Crystal & Space group & System & Theory & Remark & Result \\
\hline
TiTaSi4 & F222 & (110) surface, slab thickness = 4.1 Å & DFT (PBEsol) & - & electron work function 4.2 eV \\
ScSbSe2Te & R3m & sheet, 3 layers & PBE+D3(BJ) & doubtful & electron work function 5.5 eV \\
molybdenum monocarbide & - & (11-20)-oriented film, around 7 angstroms thick, outermost carbon swapped out for germanium & DFT (PBE) & - & electron work function 4.6 eV \\
NaSnP & Cmc2_1 & S on the P site (S_P), +1% biaxial strain in the (10-10) plane (indexed on the ordered cell), 1 in 8 & DFT (PBEsol) & doubtful & net spin magnetic moment per cell 0.104 μ_B; maximum local spin moment 0.011 μ_B \\